DFT results

Ru2Ir9Co [P4/mmm], +2.4% (001) biaxial strain; GGA-PBEsol; average volume per atom 14 Å3/atom
nickel germanide (NiGe) [P6_3/mmc]; r2SCAN meta-GGA; lattice constant a 3.604 Å; lattice parameter c 4.888 Å; volumetric mass density 7.934 g/cc; average nearest-neighbor distance 2.413 Å